Simulation summary

compound & space group & case & theory & remark & result \\
\hline
vanadium fluoride (VF$_{3}$) & Pm$\bar{3}$m & magnetic configuration: parallel & DFT (LDA) & - & mean density of states in a window of roughly ±0.4 eV centred on E$_{F}$ 0.596 states/eV per atom; spin polarization near the Fermi level 98.83 %; largest atomic spin magnetic moment 1.486 Bohr magnetons \\
Mn$_{2}$PtPdNi$_{2}$ intermetallic & P4/mmm & - & PET-OMat-S (machine-learned potential) & - & C44 90.87 GPa; Poisson's ratio (Hill) 0.342; polycrystalline longitudinal elastic wave velocity v$_{l}$ 4.775 km s⁻¹; aggregate shear-wave velocity V$_{S}$ 2.341 km s⁻¹; elastic-constant Debye temperature T$_{D}$ 329.0 K \\
beta-Al$_{2}$TiO$_{5}$ & - & - & TASK & - & electron effective mass m* 2.59 mₑ \\
C$_{10}$H$_{2}$F$_{4}$O$_{2}$S & P$\bar{1}$ & under an applied pressure of 1 GPa & rVV10 & - & softest optical mode frequency at q = 0 (negative if unstable) 57.44 cm^-1 \\
ordered Ta$_{0.5}$Nb$_{0.5}$Co$_{2}$ & P$\bar{3}$m1 & - & rMGGAC & - & theoretical electronic band gap 0.00 eV \\
Th4N2Sb2SO & C222 & - & LDA (VWN) & doubtful: the gap is so narrow that the bands may be inverted & electron effective mass m* 0.24 mₑ \\
RbHSe & P2$_{1}$/m & - & hybrid DFT (HSE06) & - & softest optical mode frequency at q = 0 (negative if unstable) 30.35 cm^-1 \\
Ca$_{2}$GeO$_{4}$ & P2$_{1}$/c & - & SCAN & doubtful: it includes the strain energy of another functional's geometry & heat of formation -2.79 eV atom⁻¹ \\
CdScPdNi intermetallic & P$\bar{4}$3m & - & OFR2 & doubtful: it includes the strain energy of another functional's geometry & E − E(F$\bar{4}$3m ordering) 18.81 meV per atom \\
Au$_{2}$Bi$_{2}$ZrO$_{4}$Se$_{2}$ & I4/mmm & - & r2SCAN+rVV10 & - & directionally averaged hole effective mass (harmonic mean) 0.502 mₑ \\
HfVS3Te & P3m1 & +1.5% biaxial strain in the (0001) plane & r2SCAN+rVV10 & - & theoretical electronic band gap 0.00 eV \\
Tl$_{2}$MgCl$_{2}$I$_{2}$ & I4/mmm & under an applied pressure of 1.5 GPa & WC & - & average volume per atom 28.8 A^3/atom \\
In2Ga3Al2As7 & R3m & - & hybrid DFT (HSE06) & - & mass density 4.944 g cm⁻³; average nearest-neighbor distance ⟨d$_{NN}$⟩ 2.478 Å; unit cell dimension a 4.099 Å; lattice constant c 70.44 Å; mean As-site bond distance (CN = 4) 2.513 Å \\
1T-HfTe2 & P-3m1 & - & r2SCAN+D3(BJ) & - & theoretical electronic band gap 0.00 eV \\
C$_{10}$H$_{14}$O$_{4}$Pt & P$\bar{1}$ & under an applied pressure of 1.5 GPa & hybrid DFT (HSE06) & - & theoretical smallest direct gap 3.540 eV; directionally averaged hole effective mass (harmonic mean) 1.503 mₑ \\
CoPd$_{4}$ intermetallic & I4/mmm & up-up-down spin configuration & DFT (LDA) & - & mean density of states in a window of roughly ±0.4 eV centred on E$_{F}$ 1.615 states/eV per atom; spin polarization near the Fermi level -7.20 %; largest atomic spin magnetic moment 1.872 Bohr magnetons; ΔE with respect to the parallel-spin start 190.9 meV per Co atom \\
ZrS2I2 & P-1 & +1.5% biaxial strain in the (001) plane & HSE06+D3 & - & theoretical smallest direct gap 2.225 eV; total energy per atom referenced to zero strain 2.603 meV per atom; mean biaxial stress (tension positive) 0.914 GPa \\
strontium nickel oxide (SrNiO$_{3}$) & P6$_{3}$mc & - & DFT (r2SCAN) & doubtful & directionally averaged hole effective mass (harmonic mean) 1.793 mₑ \\
platinum cobalt nickel germanide (Pt$_{2}$CoNiGe$_{2}$) & P$\bar{4}$m2 & fixed Pt$_{2}$NiPdGe$_{2}$ cell & DFT (LDA) & - & mean density of states in a window of roughly ±0.2 eV centred on E$_{F}$ 0.500 states/eV per atom \\
YNiCu intermetallic & Pmma & +2% biaxial strain parallel to (100), zero out-of-plane strain & DFT (LDA) & - & mean density of states in a window of roughly ±0.2 eV centred on E$_{F}$ 0.626 states/eV per atom; total energy per atom referenced to zero strain 8.776 meV per atom; mean biaxial stress (tension positive) 4.063 GPa \\
cadmium tin selenide (CdSn$_{4}$Se$_{5}$) & I4/m & - & PET-OMAD-S (machine-learned potential) & - & K$_{0}$ 54 GPa \\
K$_{2}$GeF$_{6}$ & P$\bar{3}$m1 & +2.4% biaxial strain parallel to (0001), zero out-of-plane strain & HSE06@PBE & - & theoretical electronic band gap 8.32 eV \\
ordered ZnS$_{0.75}$Te$_{0.125}$Se$_{0.125}$ & Pm & - & DFT (LDA) & - & theoretical electronic band gap 1.51 eV \\
FePt$_{6}$Ni intermetallic & P4/mmm & +2% biaxial strain parallel to (001), zero out-of-plane strain & DFT (r2SCAN) & doubtful & spin polarization near the Fermi level 23.12 % \\
Rh2NiCu2Al5 & Cm & - & r2SCAN+rVV10 & - & theoretical electronic band gap 0.00 eV \\
C11H7N & P21 & +0.75% biaxial strain in the (001) plane & HSE06+D3(BJ) & - & theoretical smallest direct gap 3.471 eV; directionally averaged hole effective mass (harmonic mean) 2.631 mₑ \\
Li$_{2}$CdSiS$_{2}$Se$_{2}$ & Cc & +0.75% (001) biaxial strain & CHGNet 0.3.0 (machine-learned potential) & - & average volume per atom 23.3 A^3/atom \\
titanium tin sulfide (TiSn$_{3}$S$_{8}$) & P3m1 & - & HSE06+D3(BJ) & - & theoretical smallest direct gap 1.482 eV \\
cobalt platinum germanide (Co$_{6}$PtGe$_{4}$) & P3m1 & -1.5% (0001) biaxial strain & DFT (LDA) & - & theoretical electronic band gap 0.00 eV \\
In3Al3As4P2 & Cm & - & PET-OMAD-S (machine-learned potential) & - & softest optical mode frequency at q = 0 (negative if unstable) 44.02 cm^-1 \\
AgHg$_{5}$Cu intermetallic & Imm2 & fixed AgAu$_{5}$Cu cell & hybrid DFT (HSE06) & - & mean density of states in a window of roughly ±0.2 eV centred on E$_{F}$ 0.237 states/eV per atom \\
Ag$_{2}$CdTiSSe$_{3}$ & Amm2 & - & MACE-MPA-0 (machine-learned potential) & - & average volume per atom 27.0 A^3/atom \\